PBEsol gives rhombohedral ZrTa6C7 (space group R-3m) (at 8 GPa) a ΔV/V0 of -2.302 %.
rev-vdW-DF2 gives rhombohedral ordered Si3.5Ge0.5C3 (space group R3m) (at 8 GPa) (remark: doubtful: the cell's symmetry or starting geometry may have kept it from a lower structure) a ΔV/V0 of -8.217 %.
PBE predicts that trigonal ordered Hf1.5Zr1.5Al3C5 (space group P3m1) (at 5 GPa) has a ΔV/V0 of -2.365 %.
PBEsol gives rhombohedral lanthanum lutetium oxide (LaLuO3) (space group R-3c) (at 8 GPa) a ΔV/V0 of -5.026 %.
LDA predicts that Sr2HfSnO6 (space group P4/mmm) (at 9 GPa) has a ΔV/V0 of -4.379 %.
rev-vdW-DF2 predicts that hexagonal MoSnS2Te2 (space group P-6m2) (at 6 GPa) has a ΔV/V0 of -9.751 %.
PBE predicts that rhombohedral ordered InGa0.5Al0.5S3 (space group R3) (at 4 GPa) has a ΔV/V0 of -4.684 %.
PBEsol predicts that Rb2PbCdCl6 (space group P4/mmm) (at 1.5 GPa) has a ΔV/V0 of -4.700 %.